Q: What does binary-encounter-Bethe (BEB) theory on Hartree-Fock orbitals with an ωB97M-V threshold give for gaseous MoMe3 (name: trimethylmolybdenum) (remark: not checked against measurements; Hartree-Fock's electronic state may differ from DFT's)?
A: The k_ion (Maxwellian electrons, kBT = 2 eV) is 5.6e-16 m³/s, the k_ion (Maxwellian electrons, kBT = 3 eV) is 3.8e-15 m³/s, the k_ion (Maxwellian electrons, kBT = 5 eV) is 2.3e-14 m³/s and the k_ion (Maxwellian electrons, kBT = 10 eV) is 1.1e-13 m³/s.

Q: What does BEEF-vdW on rescaled rev-vdW-DF2 geometries give for B in place of one Mo atom 5.2 Å below the Mo(111) surface (remark: the same calculation in rev-vdW-DF2 missed its lab check on pure metals)?
A: The substitution energy of B for Mo (B referenced to gas-phase BH3 minus 3/2 H2, Mo to solid Mo) is 1.35 eV.

Task: estimate the transition-state theory with Eckart tunneling on PBE0-D3(BJ)//ωB97X-D3(BJ) result for the gas-phase reaction HfCp2Cl2 + HOSiH2OSiH2OH → Hf(OSiH2OSiH2OH)Cp2Cl + HCl (path: proton relay through the neighboring OH; second reactant: a molecular model of a pair of neighbouring silanols; surface modeled: silica) (remark: not checked against measurements; the direct proton transfer may be lower).
Answer: log10 of the high-pressure-limit rate constant (cm³ molecule⁻¹ s⁻¹) at 100 °C -18.7, log10 of the high-pressure-limit rate constant (cm³ molecule⁻¹ s⁻¹) at 200 °C -18.5, log10 of the high-pressure-limit rate constant (cm³ molecule⁻¹ s⁻¹) at 300 °C -18.4 and log10 of the high-pressure-limit rate constant (cm³ molecule⁻¹ s⁻¹) at 400 °C -18.2

Q: What does HSE06 on r2SCAN geometries give for the 98 O atoms in amorphous multicomponent oxide with In, Ga and Zn cations in a mole ratio of 2:2:1 (defect-free, quenched sample 8) (remark: such values missed their lab check; a learned potential made the glass)?
A: The absolute oxygen-17 quadrupolar coupling C_Q averaged over all oxygen atoms is 4.21 MHz, the ⟨abs(C_Q)⟩ of ¹⁷O over the 61 sites with 3 metal–O bonds each is 5.13 MHz and the ⟨abs(C_Q)⟩ of ¹⁷O over the 37 sites with 4 metal–O bonds each is 2.70 MHz.

Q: What does r2SCAN+rVV10 give for Mg in place of Hf at the 180° domain wall on (010) in polar orthorhombic (Pca21) Hf0.5Zr0.5O2 (with the tetragonal pattern kept and the polar layers in register, cations ordered in planes that alternate along c, charge -2, defect at (0, 0, 0) of the non-polar parent's cell, one defect per 53 Å² of wall, wall moving with oxygen staying in its cation tetrahedron) (remark: not checked against measurements)?
A: The domain-wall motion barrier without the defect, for the same wall area is 0.141 eV.

Q: What does r2SCAN give for Rh (Fm-3m) (in biaxial tension in (100), equal strains in the plane, free along its normal)?
A: The biaxial modulus in the linear elastic regime is 476 GPa.

Q: What does CCSD(T)//ωB97X-D3(BJ) give for the CF2ClCFCl⁺ + F + 2e⁻ channel in electron ionization of gaseous CF2ClCF2Cl (parent molecule: 1,2-dichlorotetrafluoroethane)?
A: The thermodynamic threshold (T = 0 K) is 13.66 eV.

Q: What does rev-vdW-DF2 give for a (110)-oriented surface of hafnium monosilicide (HfSi) (Pnma, No. 62) (outer planes as cut: Hf/Si/Si/Hf at depths of 0.0/0.4/0.7/1.2 Å, axes: 6.9 × 3.8 × 5.2 Å) (remark: not checked against measurements)?
A: The surface formation energy is 2.01 J/m2.

Q: What does r2SCAN+rVV10 give for the nonpolar orthorhombic Pbcn polymorph of HfO2 at cation fractions of 6.25% La and 6.25% Nb (stress-free, one quasi-random Hf28La2Nb2O64 cell)?
A: The unit-cell volume per cation site is 36.57 Å³.

Q: What does PBEsol give for rock salt-type GaN:In (8.33% of cations) (stress-free, one quasi-random Ga44In4N48 cell) (remark: the same calculation in r2SCAN+rVV10 missed its lab check)?
A: The energy relative to the wurtzite phase is 831.4 meV per formula unit.

Task: estimate the RPBE//rev-vdW-DF2 result for the reaction Ru(C6H6)(chd)* + O* → Ru(cyclo[CH2CHCHCHCHCH])(C6H6)* + OH* on Ru(0001) precovered with 5.0 O per nm² (1.59 nm² cell, chd: 1,3-cyclohexadiene) (remark: the clean surface's cell may differ in width).
Answer: coverage-induced shift of the transition-state energy from its clean-surface value, both relative to the gas phase 0.01 eV

Q: What does LDA on r2SCAN+rVV10 geometries give for a free-standing (110) slab of tetragonal (P42/nmc) Hf0.5Zr0.5O2 with 6 cation layers (indexed on a 3.6 × 3.6 × 5.2 Å cell, Hf and Zr in alternate planes, with 2 × (O added as a peroxide) on each face per 26 Å² cell) (remark: not checked against measurements)?
A: The polymorph energy of the bulk from which the slab was cut, measured from the monoclinic (P21/c) bulk is 84.7 meV per cation.

Q: What does scalar-relativistic ωB97M-V give for an isolated neutral P–Cu atom pair (lowest electronic state found, spin-unrestricted) (remark: unlike r2SCAN's)?
A: The excess of α over β electrons at an interatomic distance of 0.8 Å is 0.00.

Task: estimate the r2SCAN result for Au interstitial migration in monoclinic zirconium oxide (P21/c, No. 14) (path: the lowest for long-range travel within one plane, charge +3) (remark: a rival form or path lies close; not checked against measurements).
Answer: minimum eigenvalue of ΔPij = Pij(saddle) − ⟨Pij(ground state)⟩, averaged over orientations, P being the elastic dipole tensor (positive for expansion) 3.2 eV, intermediate principal value of the saddle-point elastic dipole tensor relative to the orientation-averaged ground state (positive = expansive) 17.3 eV and maximum eigenvalue of the elastic dipole difference P_saddle − ⟨Pgs⟩, with ⟨ ⟩ the average over orientations (positive = expansive) 39.7 eV

Q: What does ωB97X-D3(BJ) give for the protonolysis reaction WCl5(g) + N2H4(g) → W(NH2NH)Cl4(g) + HCl(g)?
A: The W–Cl bond distance (reacting bond, first reactant) is 2.30 Å, the first-reactant Mayer bond order for the W–Cl bond that undergoes reaction is 1.10, the Hirshfeld charge of W in the first reactant is 0.51 e, the second reactant's reacting H–N bond length is 1.02 Å and the Mayer bond order of the second reactant's reacting hydrogen–nitrogen bond is 0.99.

Task: estimate the r2SCAN with HSE06 band edges + a hydrogenic model with r2SCAN's band mass result for Cd on Ga's site in CuAu-ordered GaAlAs2 (P-4m2) (an ordered alloy) (remark: this method missed its lab check).
Answer: acceptor ionization energy (0/-) 0.04 eV and (0/-) CTL below the CBM 1.81 eV